DFT results

N on O's site next to Zr on Hf's site in monoclinic HfO2 in P21/c (charge 0, spin 1/2, on the O site with 3 Hf at a mean 2.08 Å, about C1 symmetry, nucleus: O with 3 Hf at 2.05 to 2.13 Å, 2.79 Å from the atom with the most spin) was studied in PBEsol on HSE06 geometries (remark: this charge is never the stable one; the sign means little, as η is near 1), where its ¹⁷O quadrupole coupling constant equals -0.46 MHz.